* Sr₂MgRh₄As₃ (#21), Ru_Rh (site 2 of 3), 1/12 substitution: DFT-r2SCAN a-axis length 5.942 Å, length of lattice vector b 5.943 Å, cell parameter along the c axis 10.60 Å, average distance from the dopant site to its 4 nearest neighbors 2.473 Å, relative variation of the volume per atom -0.032 %
* ZnHgGe₂P₂As₂ (#1): DFT-r2SCAN G_VRH 41.84 GPa, aggregate Young's modulus Y (VRH) 105.3 GPa, highest Γ-point phonon frequency of the simulation cell 374.8 1/cm, ν (Hill average) 0.259, speed of sound (longitudinal, polycrystalline) 4.726 km/s, transverse sound velocity vt of the polycrystalline aggregate 2.697 km/s
* Ag2InGaSeTe3 (P1): DFT-r2SCAN formation energy -0.40 eV atom⁻¹
* YRhGa (#62), neutral Ga_Rh, supercell size: 24 atoms: HSE12s DOS within ~0.4 eV of EF 0.429 states/eV per atom
* Mg₂Au₃Ag₄(100) surface (#12), 8.7 Å thick: DFT-PBEsol surface energy 1.21 J m-2
* WO₂F₂ (tungsten dioxydifluoride) (#9), free-standing 2D crystal, 2-layer: rev-vdW-DF2 calculated VBM–CBM gap 2.14 eV
* Cd₂Zn₃S₂Se₃(112̄0) surface (#160), 4.0 Å thick: DFT-PBEsol conduction band minimum below the vacuum level 3.62 eV
* Hf₄Co₇Ge₆ (#229), Ta_Hf, 1/8 substitution: r2SCAN+SOC energy of substitution 1.42 eV
* MgSnSb2 (I-42d): B1WC calculated largest energy gap near the Fermi level 1.276 eV, calculated occupied-unoccupied gap 1.276 eV
* NbCrN (P4/nmm), neutral Nb vacancy, 24-atom cell, from the pure elements: DFT-PBEsol energy of formation 3.21 eV
* WAlN₂(112̄0) surface (#156), 6.0 Å thick: DFT-HSE06 calculated min. direct gap 0.562 eV
* Ti₂PdS₆ (#2), free-standing 2D crystal, 3-layer: rev-vdW-DF2 calculated min. direct gap 0.403 eV
* Cu₂Pd₈Pt (#12): DFT-PBEsol atomic volume 14.0 Å³ per atom
* In₈P₃As₅ (#8), Hg_In (site 6 of 6), 1/16 substitution: SevenNet-0 (machine-learned potential) energy of substitution 0.70 eV
* KDP-type H₆AsNO₄, Sn_As, 1/4 substitution: DFT-PBEsol (remark: doubtful: it relaxed to a cell whose proportions differ from the given one's by over 8%) energy of substitution 2.36 eV
* YAu₃ (#59), Ga_Au (site 1 of 2), 1/24 substitution: DFT-PBEsol energy of substitution 0.16 eV
* Ba3As2S8 (P-3m1): PET-OMat-S (machine-learned potential) atomic volume 27.9 Å³ per atom
* BaSr₂Mg (#12): HSEsol DOS within ~0.4 eV of EF 0.930 states/eV per atom
* SrTa2O6, (010) film, about 8 Å thick (on the ordered crystal's own axes), with Sb for the outermost Ta: sX-LDA conduction band minimum below the vacuum level 4.12 eV
* Mg₅Pd₄Ni(101) surface (#123), 11.8 Å thick: DFT-HSE06 calculated VBM–CBM gap 0.00 eV
* Ag₅Cu(110) surface (#123), 8.1 Å thick: DFT-HSE06 (remark: doubtful: it includes the strain energy of another functional's geometry) surface energy 0.88 J m-2
* Ge₂SSe₃ (#2): rev-vdW-DF2 DOS within ~0.4 eV of EF 0.417 states/eV per atom
* CaV2O5 (P21/m), Ir substituting for Ca, 1 in 4: PBEsol+DMFT largest paramagnetic-state d-shell local moment at long times 1.005 μ_B, largest instantaneous d-shell moment m_inst 1.617 μ_B
* Si2CN4 (Aea2): BLYP calculated largest energy gap near the Fermi level 4.535 eV, calculated occupied-unoccupied gap 4.535 eV